DFT results

According to r2SCAN, with independent particles, Gd2MgNi2 (P4/mbm) has a k_film(248 nm) of 2.03 and a film refractive index at 248 nm of 1.14.

According to an index that was given by hand, cubic Ti2Sc2O7 (Fd-3m, cubic) (gap: HSE06, wavelength: 365, pitch: 164, height: 292) (remark: with an index that was given by hand) has a zone efficiency of a planar lens at 365 nm of 76 %, a film refractive index at 365 nm of 2.31 and a k_film(365 nm) of 0.00.